Computed values

I in place of one Sc atom 2.6 Å below the Al/Sc-terminated Al3Sc(111) surface, I relaxes off the site / rev-vdW-DF2 (remark: metastable, as a structure with a displaced host atom lies lower) / height of I above the clean surface's top atoms: -1.26 Å / displacement of I from the lattice site: 1.34 Å / distance from I to the nearest Al: 2.91 Å / distance from I to the nearest Sc: 3.30 Å / Bader charge of I: -0.88 e / largest displacement of a host atom: 0.98 Å
I in place of one N atom 4.8 Å below the N-terminated ε-TaN(10-11) surface / rev-vdW-DF2 / height of I above the clean surface's top atoms: -4.77 Å / displacement of I from the lattice site: 0.27 Å / distance from I to the nearest Ta: 2.41 Å / distance from I to the nearest N: 2.78 Å / Bader charge of I: -0.58 e / largest displacement of a host atom: 0.59 Å